Calculated properties

Experiment gives BaO3Zr (Pm-3m) a band gap of 5.3 eV (cubic perovskite). With LDA, we obtain for cubic perovskite BaO3Zr a computed VBM–CBM gap of 3.18 eV.
Calculations on C2GeSi (P-4m2) with HSE06@PBE yield a computed VBM–CBM gap of 2.37 eV.
With HSE, we obtain for BrO3Rb (R3m) a computed VBM–CBM gap of 5.20 eV.
With HSE06@PBE, we obtain for Ga3AlP4 (Amm2) (at 4.5 GPa) a computed VBM–CBM gap of 2.18 eV.
With mBJ, we obtain for Cd4HfSnO8 (P2/m) (+1% biaxial strain in the (010) plane) a computed VBM–CBM gap of 2.57 eV.
With HSE06@PBE, we obtain for Cd3AlGaSnO8 (Cm) (-2% biaxial strain in the (010) plane) a computed VBM–CBM gap of 2.18 eV.
With LDA, we obtain for Cl2InP2V (Pm) ((100) plane strained biaxially by -1%) (remark: doubtful: the gap is so narrow that the bands may be crossed or inverted) a computed VBM–CBM gap of 0.14 eV.
With GGA-PBEsol, we obtain for O6Pb2SnTi (I4mm) (uniaxial [100] strain of +2%) a computed VBM–CBM gap of 2.38 eV.